Calculated properties

TiMoNi in Fmmm / optPBE-vdW (remark: doubtful: it includes the strain energy of another functional's geometry) / ΔHf -0.18 eV per atom
TiZrN in Cmmm / vdW-DF / mean atomic volume 14.7 Å³ per atom
Zn2BeMgS4 in P3m1 / hybrid DFT (HSE06) / calculated energy band gap 4.00 eV
Cd2ZnHgTe4 in Pmm2 / DFT (r2SCAN) / orientationally averaged effective hole mass (harmonic average) 0.166 m_e / largest normal-mode wavenumber at the simulation cell's Brillouin-zone center 169.7 1/cm / HgZn3Te4–HgCd3Te4 mixing energy (Pmm2 endmembers as reference) 5.424 meV per atom
Sb2S2Te in R3m / optB86b-vdW / electron effective mass m* 1.04 m_e
RhCdTlCl6 in P312 / GW (G0W0 from PBEsol) / calculated energy band gap 3.22 eV
InCdSr in C2/m / AM05 / mean density of states in a window of roughly ±0.2 eV centred on EF 0.470 states/eV per atom
Be4SeS3 in Amm2 / DFT-PBEsol / ΔHf -0.96 eV per atom